We ran MACE-MPA-0 (machine-learned potential) on a neutral Si vacancy ($\mathrm{V_{Si}}$) (4-fold site) in GeSi$_{2}$N$_{4}$ (space group Imma, no. 74) (56-atom cell, chemical potentials of the pure elements) and found that its formation energy is 6.40 eV. When WSSe (space group P$\bar{3}$m1, no. 164) is calculated with DFT (PBE) (remark: doubtful: it includes the strain energy of another functional's geometry), the formation energy is -0.67 eV/atom. When a neutral Li interstitial in 2H-MoSe2 (space group P63/mmc) (24-atom cell, Mo-rich) is calculated with DFT (r2SCAN) (remark: doubtful: it includes the strain energy of another functional's geometry), the formation energy is -0.15 eV. When a sheet of In3AlGa2S3Se3 is calculated with vdW-DF (remark: doubtful), the ionization potential is 5.50 eV. When Al substituting for Ge in In2GeSiO7 (space group Cm) (1 in 4) is calculated with DFT (PBEsol), the net spin moment of the cell is 1 μB and the largest spin moment on one atom is 0.326 μB. When neutral interstitial B ($\mathrm{B_{i}}$) in zirconium bromide ZrBr$_{3}$ (space group P6$_{3}$/mcm, no. 193) (24-atom supercell, Zr-rich conditions) is calculated with DFT (LDA) (remark: doubtful: it includes the strain energy of another functional's geometry), the formation energy is 3.30 eV. When a substitutional Sb impurity at the Se site ($\mathrm{Sb_{Se}}$) in ZrSnS$_{3}$Se (space group P3m1, no. 156) (1/4 substitution) is calculated with TPSS, the theoretical gap between filled and empty levels is 0.000 eV. When a neutral P vacancy ($\mathrm{V_{P}}$) in ordered AlP$_{0.5}$As$_{0.5}$ (space group P$\bar{4}$m2, no. 115) (32-site supercell) is calculated with DFT (LDA) (remark: doubtful: the moment doesn't fit the electron count, so bands are partly filled on this k-mesh), the net spin moment of the cell is 0.531 μB and the largest spin moment on one atom is 0.024 μB.